First-principles data

Within HSE06 hybrid DFT, the (100) surface of kukharenkoite-(La) (Ba2La(CO3)3F) (terminated by 2 O, with O beneath, from the bulk band edges) is found to have an electron affinity (EA) of 0.35 eV.

Within r2SCAN meta-GGA, lanthanum indium oxide(11-20) (space group P6_3cm, #185) (InO2-terminated, with La2O2 beneath) is found to have an outward shift δz of outer O atoms with respect to mid-slab of -0.03 Å and an outward shift δz of outer In atoms with respect to mid-slab of -0.31 Å.

Within DD-RSH-CAM, v_C in wurtzite carborundum (remark: further charges may be stable) is found to have a zero-phonon line for hole capture in charge state +1 of 1.77 eV, a reorganization energy for hole capture by the q = +1 defect of 0.41 eV, a mean phonon energy ħω for hole capture at q = +1 of 73 meV, a Huang–Rhys factor S (lower bound, hole capture, q = +1) of 5.5, a classical barrier ΔEb for non-radiative hole capture in the +1 charge state of 1.15 eV and an emission peak energy for radiative hole capture in charge state +1 of 1.37 eV.

A dilute Ti impurity in DyFeC2 (space group Amm2, #38) was studied in r2SCAN meta-GGA (remark: it replaces Fe; with a chemical potential of 0.0 eV for the replaced atom), where its dissolution energy from the elemental solute equals 0.01 eV.